Simulation summary

## tetragonal ordered Na0.5Li0.5ScTe2 (P4/mmm), neutral Li-site vacancy (V(Li)), 32-atom supercell, elemental reference states
PET-OMAD-S (machine-learned potential) results
E_f: 2.22 eV

## trigonal Co2Cu (P-3m1)
PBEsol results
aggregate shear-wave velocity V_S: 3.170 km/s
elastic-constant Debye temperature T_D: 478.4 K